DFT results

With r²SCAN, we obtain for the palladium aluminum oxide Pd2Al3O7 (C2/m) (remark: the magnetic order is undecided) a net magnetic moment of 0.00 μB per atom.
With rev-vdW-DF2, we obtain for the hafnium telluride HfTe2 (R-3m) a formation energy of -0.80 eV per atom.
Calculations on MgAuInS2 (P21/m) with r2SCAN+rVV10 yield a density of 6.45 g/cm³, an energy above competing phases of 45 meV/atom, a cohesive energy of 3.82 eV/atom and a states at Fermi level of 0.09 per eV per atom.
Calculations on TiSi2N4 (I-42d) with r²SCAN yield a density of 3.63 g/cm³, an energy above competing phases of 194 meV/atom and a cohesive energy of 5.97 eV/atom.
With r²SCAN, we obtain for intermetallic Mo2FeCoPt4 (P4/mmm) a formation energy of -0.30 eV per atom.
Calculations on ScNb3Fe3CoAl16 (P4mm) with r²SCAN yield a bulk modulus of 126 GPa.
Calculations on HfAl4GeSb (P21/c) with r²SCAN yield a volume of 20.7 Å³ per atom.
With r²SCAN, we obtain for the platinum iridium oxide Pt2IrO6 (Pmn21) a density of 11.71 g/cm³, an energy above competing phases of 5 meV/atom, a cohesive energy of 4.68 eV/atom and a states at Fermi level of 0.16 per eV per atom.
Calculations on the gold gallium oxide AuGa3O6 (Pmc21) with r²SCAN yield a formation energy of -1.56 eV per atom.
With r²SCAN, we obtain for Ba2LaTc2O6N (I4/mmm) a density of 6.98 g/cm³, an energy above competing phases of 81 meV/atom and a cohesive energy of 5.87 eV/atom.
With r2SCAN+DMFT at 600 K with a fixed double counting, paramagnetic, we obtain for intermetallic TiFeAl (I4mm) a paramagnet's gap by DMFT of 0.0 eV, a mass enhancement by DMFT of 1.50, an electronic heat capacity coefficient γ by DMFT, per formula unit of 22.4 mJ/(mol K²), a largest instantaneous local moment along one axis by DMFT of 1.72 μB and a paramagnet's largest lasting local moment along one axis by DMFT of 0.50 μB.
With r²SCAN, we obtain for the magnesium beryllium telluride MgBeTe2 (Pna21) a formation energy of -0.73 eV per atom.
With r²SCAN, we obtain for Sr2Y2CP2 (P4mm) a formation energy of -1.10 eV per atom.
Calculations on the ruthenium oxide Ru2O5 (C2/m) with r2SCAN+rVV10 yield a volume of 11.1 Å³ per atom.
With r2SCAN+rVV10, we obtain for the zirconium oxide Zr3O7 (Pmmn) a formation energy of -3.38 eV per atom.
With r²SCAN, we obtain for the lanthanum cobalt hafnium nitride LaCoHf2N4 (P2/c) a formation energy of -1.26 eV per atom.